DFT results

Crystal  Space group  System  measured  Method  Remark  Result
MgCdTe2  I-42d  -  -  WC  -  total energy with respect to the R3m structure 0.26 meV per atom
rhombohedral BiFeO3  -  +1% biaxial strain in the (0001) plane  BiFeO3 (perovskite): saturation moment per atom = 0.01 μB (in a saturating field, 5 K, weak ferromagnetism of canted antiferromagnet, epitaxial film, SQUID magnetometry)  DFT (LDA)  -  magnetic moment 0.00 μB/atom
SrGaGeH  P3m1  -2% biaxial strain in the (10-10) plane  -  PET-OMat-S+D3(BJ) (machine-learned potential)  -  lowest zone-center optical phonon frequency (negative if imaginary) 130.4 cm-1
In2PAs  P-4m2  -  -  PET-OMAD-S (machine-learned potential)  without LO-TO splitting  highest optical phonon frequency at Γ 297 cm-1